Computed values

Si (001)/TiSi interface, with segregated Li by r2SCAN with HSE06 band edges (remark: this method failed a lab check: a barrier's change on adding atoms) -> n-type barrier height 0.343 eV, p-type barrier height 0.776 eV
CaCl₂ (010) deposited on CuGaS₂ (110) by r2SCAN+rVV10 with HSE06 band edges -> valence band step from CuGaS₂ to CaCl₂ -2.96 eV, conduction band step from CuGaS₂ to CaCl₂ 1.90 eV
tetragonal YSi₂ (001) on top of TiW (100) [bcc (100)] by r2SCAN+rVV10 -> interface separation energy 3.97 J m⁻², closest atomic contact across the interface 2.45 Å, contact potential difference 0.728 eV
InGaO₃ (112̄0) on top of FeSe₂ (101) by r2SCAN+rVV10 -> interface separation energy 0.789 J m⁻², closest atomic contact across the interface 2.41 Å, interface dipole barrier 0.203 eV
InAlN (In fraction 0.0625)/In₀.₀₆₂₅Al₀.₂₅Ga₀.₆₈₇₅N heterojunction on GaN(0001) by HSE06+SOC (remark: this method failed a lab check: barrier for holes) -> valence band step from In₀.₀₆₂₅Al₀.₂₅Ga₀.₆₈₇₅N to In₀.₀₆₂₅Al₀.₉₃₇₅N -0.369 eV
TaSb₂ (201̄) on top of Ti₃InN (110), lattice match 4 by r2SCAN+rVV10 -> interface separation energy 2.86 J m⁻², closest atomic contact across the interface 2.63 Å, contact potential difference 1.43 eV
ScAlN₂ (010) [wurtzite (10-10)] on top of Si₂N₂O (110) by r2SCAN+rVV10 -> interface separation energy 3.22 J m⁻², closest atomic contact across the interface 1.79 Å, interface dipole barrier -2.83 eV
InP (100) deposited on ZnP₂ (001) by r2SCAN+rVV10 with HSE06 band edges -> valence band step from ZnP₂ to InP 0.477 eV, conduction band step from ZnP₂ to InP -0.266 eV
WC (101̄0)/Ge₂Sb₂Te₅ (0001), lattice match 2 by r2SCAN+rVV10 with HSE06 band edges (remark: this method failed a lab check: a barrier's change between two metals on one substrate) -> n-type barrier height 0.121 eV, p-type barrier height 0.212 eV
P63mc GaN(10-10) on P63mc BeO(10-10), fit 3 by r2SCAN+rVV10 -> interface separation energy 0.814 J m⁻², closest atomic contact across the interface 1.79 Å, interface dipole barrier 0.349 eV
Nb on Ge(001) by r2SCAN -> interfacial energy per unit area (γ_int) 0.344 J m⁻²
Fe (110)/X2 oxyorthosilicate-type Y₂SiO₅ (001) by r2SCAN+rVV10 -> interfacial distance 1.56 Å